| Compound | Case | Method | Remark | Result |
|---|---|---|---|---|
| amorphous In-Ga-Zn oxide (In:Ga:Zn = 1:3:2) | O atom (bonded to 2 Ga and 1 Zn; 1.94 Å from the defect) at interstitial H (charge -1; as a hydroxyl; nearest metals Ga at 2.3 Å, Zn at 2.4 Å, Zn at 2.7 Å, In at 2.8 Å and Ga at 2.8 Å) | LAK on r²SCAN geometries | such values missed their lab check; a learned potential made the glass; metals trap two of the electrons, and in HSE06 such forms are almost never as stable as charge +1; includes a lasting rearrangement of the glass | quadrupole coupling C_Q of ¹⁷O 3.84 MHz |
| amorphous In-Ga oxide (In:Ga = 2:1) | O atom (bonded to 4 In; 2.79 Å from the defect) at an O vacancy holding two H (charge 0; as two H on metals; the missing O was bonded to 2 In and 2 Ga; nearest metals Ga at 2.0 Å, Ga at 2.0 Å, In at 2.6 Å, In at 2.6 Å and Ga at 3.5 Å) | HSE06 on r²SCAN geometries | such values missed their lab check; a learned potential made the glass | quadrupole coupling C_Q of ¹⁷O 2.52 MHz |
| a-In–Ga–Zn–O with cation ratio In:Ga:Zn = 3:2:1 | O atom (bonded to 1 In, 1 Ga and 1 Zn; 2.88 Å from the defect) at interstitial H (charge -1; as H on metal; nearest metals In at 1.8 Å, In at 2.2 Å, Zn at 2.8 Å, In at 3.2 Å and Ga at 3.4 Å) | HSE06 on r²SCAN geometries | such values missed their lab check; a learned potential made the glass; usually not the lowest form at this charge | quadrupole coupling C_Q of ¹⁷O 3.87 MHz |
| a-In–Ga–Zn–O with cation ratio In:Ga:Zn = 1:1:4 | O atom (bonded to 2 In and 2 Zn; 3.00 Å from the defect) at an O vacancy holding one H (charge +1; as H on metal; the missing O was bonded to 1 In, 1 Ga and 2 Zn; nearest metals Ga at 1.8 Å, Zn at 2.0 Å, In at 2.5 Å, Zn at 2.6 Å and Ga at 3.2 Å) | LAK on r²SCAN geometries | such values missed their lab check; a learned potential made the glass | quadrupole coupling C_Q of ¹⁷O -2.07 MHz |
| amorphous In-Ga-Zn oxide (In:Ga:Zn = 3:1:1) | O atom (bonded to 3 In and 1 Zn; 2.59 Å from the defect) at interstitial H (charge +1; as a hydroxyl; nearest metals In at 2.4 Å, Zn at 2.6 Å, In at 2.6 Å, In at 2.9 Å and Ga at 3.0 Å) | HSE06 on r²SCAN geometries | such values missed their lab check; a learned potential made the glass | quadrupole coupling C_Q of ¹⁷O 2.37 MHz |
| amorphous gallium-zinc oxide (1:5 Ga:Zn) | O atom (bonded to 4 Zn; 3.42 Å from the defect) at an O vacancy holding one H (charge -1; as H on metal; the missing O was bonded to 1 Ga and 3 Zn; nearest metals Ga at 1.7 Å, Zn at 1.8 Å, Zn at 2.3 Å, Zn at 2.6 Å and Zn at 3.1 Å) | r²SCAN | such values missed their lab check; a learned potential made the glass; it may ionize in a larger cell; metals trap two of the electrons, and in HSE06 such forms are almost never as stable as charge +1 | quadrupole coupling C_Q of ¹⁷O -1.62 MHz; field-gradient asymmetry η 0.88 |
| amorphous indium-zinc oxide (5:1 In:Zn) | O atom (neighbours In at 2.10 Å (which has 6 O), In at 2.11 Å (5 O), In at 2.14 Å (6 O); 2.56 Å from the defect) at an O vacancy holding two H (charge 0; as two H on metals; the missing O was bonded to 3 In; nearest metals In at 2.0 Å, In at 2.3 Å, In at 2.5 Å, Zn at 2.9 Å and In at 3.4 Å) | r²SCAN | such values missed their lab check; a learned potential made the glass | quadrupole coupling C_Q of ¹⁷O 4.31 MHz; field-gradient asymmetry η 0.57 |
| amorphous In-Ga-Zn oxide (In:Ga:Zn = 1:3:6) | O atom (bonded to 1 Ga and 3 Zn; 3.26 Å from the defect) at interstitial H (charge -1; as H on metal; nearest metals In at 1.8 Å, Zn at 1.9 Å, Zn at 2.5 Å, Zn at 3.0 Å and Zn at 3.0 Å) | LAK on r²SCAN geometries | such values missed their lab check; a learned potential made the glass; usually not the lowest form at this charge | quadrupole coupling C_Q of ¹⁷O -1.75 MHz |
| amorphous gallium-zinc oxide (1:1 Ga:Zn) | O atom (bonded to 2 Ga and 1 Zn; 3.03 Å from the defect) at interstitial H (charge -1; as H on metal; nearest metals Ga at 1.6 Å, Zn at 2.1 Å, Ga at 2.9 Å, Zn at 3.0 Å and Zn at 3.3 Å) | LAK on r²SCAN geometries | such values missed their lab check; a learned potential made the glass; usually not the lowest form at this charge | quadrupole coupling C_Q of ¹⁷O 4.61 MHz |
| a-In–Ga–Zn–O with cation ratio In:Ga:Zn = 1:4:1 | O atom (bonded to 1 In and 3 Ga; 3.70 Å from the defect) at interstitial H (charge -1; as H on metal; nearest metals Ga at 1.5 Å, Ga at 2.6 Å, Ga at 2.6 Å, In at 2.9 Å and Zn at 3.2 Å) | HSE06 on r²SCAN geometries | such values missed their lab check; a learned potential made the glass; usually not the lowest form at this charge; includes a lasting rearrangement of the glass | quadrupole coupling C_Q of ¹⁷O -2.57 MHz |
| a-In–Ga–Zn–O with cation ratio In:Ga:Zn = 2:3:1 | O atom (neighbours Ga at 1.89 Å (which has 5 O), In at 2.12 Å (5 O), In at 2.34 Å (6 O), In at 2.42 Å (4 O); 2.52 Å from the defect) at an O vacancy (charge 0; the missing O was bonded to 2 In, 1 Ga and 1 Zn; nearest metals In at 1.9 Å, Ga at 2.2 Å, Zn at 2.4 Å, In at 2.8 Å and Ga at 3.5 Å) | HSE06 on r²SCAN geometries | such values missed their lab check; a learned potential made the glass; the sign means little, as η is near 1 | quadrupole coupling C_Q of ¹⁷O -2.88 MHz; field-gradient asymmetry η 1 |
| a-In2O3 | O atom (bonded to 4 In at 2.12 to 2.25 Å), non-defective cell, melt-quench realization 6 | r²SCAN with semicore states | such values missed their lab check; a learned potential made the glass | quadrupole coupling C_Q of ¹⁷O -2.25 MHz |
| amorphous gallium-zinc oxide (5:1 Ga:Zn) | O atom (bonded to 2 Ga and 1 Zn at 1.84 to 2.11 Å), non-defective cell, melt-quench realization 7 | r²SCAN with semicore states | such values missed their lab check; a learned potential made the glass | quadrupole coupling C_Q of ¹⁷O 5.03 MHz |
| amorphous indium-gallium oxide (1:2 In:Ga) | O atom (bonded to 3 Ga; to 2 Ga without the defect; 2.98 Å from the defect) at interstitial H (charge -1; as H on metal; nearest metals Ga at 1.6 Å, In at 2.5 Å, Ga at 2.7 Å, Ga at 2.8 Å and In at 3.5 Å) | LAK on r²SCAN geometries | such values missed their lab check; a learned potential made the glass; usually not the lowest form at this charge; includes a lasting rearrangement of the glass | quadrupole coupling C_Q of ¹⁷O 4.89 MHz |
| a-In–Ga–Zn–O with cation ratio In:Ga:Zn = 5:1:3 | O atom (bonded to 1 In, 1 Ga and 1 Zn; 3.88 Å from the defect) at interstitial H (charge +1; as a hydroxyl; nearest metals Zn at 2.6 Å, In at 2.6 Å, In at 2.7 Å, In at 2.7 Å and In at 2.8 Å) | HSE06 on r²SCAN geometries | such values missed their lab check; a learned potential made the glass | quadrupole coupling C_Q of ¹⁷O 4.69 MHz |
| amorphous Ga-Zn oxide (Ga:Zn = 2:1) | O atom (bonded to 2 Ga and 1 Zn; 3.68 Å from the defect) at interstitial H (charge +1; as a hydroxyl; nearest metals Ga at 2.5 Å, Zn at 2.6 Å, Ga at 3.2 Å, Zn at 3.3 Å and Ga at 3.3 Å) | LAK on r²SCAN geometries | such values missed their lab check; a learned potential made the glass; includes a lasting rearrangement of the glass | quadrupole coupling C_Q of ¹⁷O 5.05 MHz |
| amorphous In-Zn oxide (In:Zn = 1:1) | O atom (bonded to 3 In; 3.60 Å from the defect) at an O vacancy (charge 0; the missing O was bonded to 3 In and 1 Zn; nearest metals Zn at 1.6 Å, In at 2.0 Å, In at 2.0 Å, In at 2.9 Å and In at 3.1 Å) | HSE06 on r²SCAN geometries | such values missed their lab check; a learned potential made the glass | quadrupole coupling C_Q of ¹⁷O 4.76 MHz |
| a-In–Ga–Zn–O with cation ratio In:Ga:Zn = 1:2:1 | O atom (bonded to 1 In, 1 Ga and 1 Zn; 2.95 Å from the defect) at interstitial H (charge -1; as a hydroxyl; nearest metals Zn at 2.5 Å, Ga at 2.5 Å, Ga at 2.6 Å, Zn at 2.9 Å and Ga at 3.1 Å) | r²SCAN | such values missed their lab check; a learned potential made the glass; it may ionize in a larger cell; metals trap two of the electrons, and in HSE06 such forms are almost never as stable as charge +1; includes a lasting rearrangement of the glass | quadrupole coupling C_Q of ¹⁷O -5.45 MHz; field-gradient asymmetry η 0.78 |
| amorphous indium-zinc oxide (1:5 In:Zn) | O atom (neighbours Zn at 1.99 Å (which has 4 O), Zn at 2.00 Å (4 O), In at 2.09 Å (4 O), In at 2.23 Å (5 O); 2.73 Å from the defect) at interstitial H (charge -1; as H on metal; nearest metals In at 1.8 Å, Zn at 2.7 Å, In at 2.8 Å, Zn at 2.9 Å and Zn at 2.9 Å) | r²SCAN | such values missed their lab check; a learned potential made the glass; usually not the lowest form at this charge; includes a lasting rearrangement of the glass | quadrupole coupling C_Q of ¹⁷O 3.10 MHz; field-gradient asymmetry η 0.40 |
| amorphous InGaZnO4 | O atom (bonded to 1 In, 2 Ga and 1 Zn; 2.65 Å from the defect) at an O vacancy holding one H (charge -1; as H on metal; the missing O was bonded to 2 In and 1 Zn; nearest metals In at 1.8 Å, In at 1.9 Å, Zn at 2.2 Å, Ga at 2.8 Å and Ga at 3.0 Å) | LAK on r²SCAN geometries | such values missed their lab check; a learned potential made the glass; the structure isn't a minimum in HSE06; it may ionize in a larger cell; metals trap two of the electrons, and in HSE06 such forms are almost never as stable as charge +1 | quadrupole coupling C_Q of ¹⁷O -1.85 MHz |
| amorphous In-Ga oxide (In:Ga = 1:5) | O atom (neighbours Ga at 1.82 Å (which has 4 O), Ga at 1.89 Å (4 O), Ga at 2.12 Å (5 O); 2.59 Å from the defect) at an O vacancy (charge 0; the missing O was bonded to 3 Ga; nearest metals Ga at 1.4 Å, Ga at 1.7 Å, Ga at 2.1 Å, Ga at 3.1 Å and Ga at 3.6 Å) | r²SCAN | such values missed their lab check; a learned potential made the glass | quadrupole coupling C_Q of ¹⁷O 5.33 MHz; field-gradient asymmetry η 0.66 |
| amorphous indium-gallium oxide (1:1 In:Ga) | O atom (bonded to 3 In; 3.85 Å from the defect) at interstitial H (charge -1; as H on metal; nearest metals Ga at 1.7 Å, In at 1.8 Å, Ga at 2.7 Å, In at 3.1 Å and Ga at 3.3 Å) | r²SCAN | such values missed their lab check; a learned potential made the glass; usually not the lowest form at this charge; includes a lasting rearrangement of the glass | quadrupole coupling C_Q of ¹⁷O 5.37 MHz; field-gradient asymmetry η 0.28 |
| amorphous indium-zinc oxide (1:2 In:Zn) | O atom (bonded to 1 In and 3 Zn; 3.15 Å from the defect) at an O vacancy (charge 0; the missing O was bonded to 2 In and 1 Zn; nearest metals Zn at 1.6 Å, In at 1.7 Å, In at 1.8 Å, In at 3.3 Å and Zn at 3.6 Å) | LAK on r²SCAN geometries | such values missed their lab check; a learned potential made the glass | quadrupole coupling C_Q of ¹⁷O 2.15 MHz |
| amorphous In-Ga-Zn oxide (In:Ga:Zn = 2:1:3) | O atom (bonded to 2 In and 1 Zn; 2.57 Å from the defect) at an O vacancy with one H 2.2 Å away (charge -1; as H on metal; the missing O was bonded to 1 Ga and 2 Zn; the metals nearest to the vacant site are In at 1.6 Å, In at 1.8 Å, Ga at 2.5 Å, Zn at 2.6 Å and Zn at 3.2 Å) | HSE06 on r²SCAN geometries | such values missed their lab check; a learned potential made the glass; the structure isn't a minimum in HSE06; metals trap two of the electrons, and in HSE06 such forms are almost never as stable as charge +1; includes a lasting rearrangement of the glass | quadrupole coupling C_Q of ¹⁷O 6.03 MHz |
| amorphous Ga-Zn oxide (Ga:Zn = 1:2) | O atom (bonded to 1 Ga and 2 Zn; 3.66 Å from the defect) at an O vacancy (charge 0; the missing O was bonded to 1 Ga and 3 Zn; nearest metals Zn at 1.5 Å, Ga at 1.7 Å, Zn at 2.2 Å, Zn at 2.2 Å and Zn at 3.3 Å) | LAK on r²SCAN geometries | such values missed their lab check; a learned potential made the glass | quadrupole coupling C_Q of ¹⁷O 4.51 MHz |
| amorphous indium-zinc oxide (2:1 In:Zn) | O atom (bonded to 2 In and 2 Zn at 1.98 to 2.26 Å), non-defective cell, melt-quench realization 6 | LAK on r²SCAN geometries | such values missed their lab check; a learned potential made the glass | quadrupole coupling C_Q of ¹⁷O -3.44 MHz |
| a-In–Ga–Zn–O with cation ratio In:Ga:Zn = 10:1:1 | O atom (bonded to 4 In; 2.94 Å from the defect) at an O vacancy holding one H (charge +1; as H on metal; the missing O was bonded to 4 In; nearest metals In at 2.0 Å, In at 2.5 Å, In at 2.6 Å, In at 3.4 Å and In at 4.2 Å) | HSE06 on r²SCAN geometries | such values missed their lab check; a learned potential made the glass | quadrupole coupling C_Q of ¹⁷O -4.38 MHz |
| amorphous indium-gallium oxide (3:1 In:Ga) | O atom (neighbours Ga at 1.89 Å (which has 4 O), Ga at 1.99 Å (5 O), In at 2.20 Å (6 O), In at 2.31 Å (7 O); 2.47 Å from the defect) at interstitial H (charge -1; as H on metal; nearest metals Ga at 1.7 Å, In at 2.0 Å, Ga at 2.6 Å, In at 3.6 Å and Ga at 3.7 Å) | HSE06 on r²SCAN geometries | such values missed their lab check; a learned potential made the glass; usually not the lowest form at this charge | quadrupole coupling C_Q of ¹⁷O -1.96 MHz; field-gradient asymmetry η 0.73 |
| amorphous indium-zinc oxide (1:3 In:Zn) | O atom (bonded to 1 In and 3 Zn at 1.91 to 2.32 Å), non-defective cell, melt-quench realization 7 | LAK on r²SCAN geometries | such values missed their lab check; a learned potential made the glass | quadrupole coupling C_Q of ¹⁷O -3.46 MHz |